Simulation summary

bare amorphous InGaZnO4, surface O atom (bonded to Ga and 2 In; 2.9 Å below the adsorbate-free surface's top heavy atom) beside reacted InEt3 (split into C4H10In (on O) and C2H5 (on In)), coverage 0.86 per nm² by r2SCAN+rVV10 (remark: one small patch, and a learned potential made the glass; other products may be lower) => d(O–Ga) 1.83 Å, minimum O–In bond length 2.08 Å, maximum bond distance r_max(O–In) 2.39 Å